DFT results

Crystal	Symmetry	Method	Resistivity times mean free path, ρλ (along c) [10⁻¹⁶ Ω m²]
Pt3Li2	P-3m1	DFT-r2SCAN	386.7